Computed values

RPBE//r²SCAN+rVV10 run on hydroxylated monoclinic HfO2(001), with 7.6 bridging OH per nm², after adsorbing 5.7 HCl per nm², removal of one surface atom as H2O(g), 1.05 nm² cell (remark: not checked against measurements; a rebuilt layer, which a real surface needn't reach; an upper bound) finished: ΔE_rem (minimum over sites found, any ligands supplied by the surface) = 0.48 eV
r²SCAN+rVV10 run on initially bare Si0.5Ge0.5(100), with buckled dimers (p(2×2)), after adsorbing 6.5 Br per nm², removal of one surface atom as SiBr(g), surface unit cell of 1.23 nm² (remark: not checked against measurements; an upper bound; one random arrangement of the alloy) finished: ΔE_rem (minimum over sites found, any ligands supplied by the surface) = 5.53 eV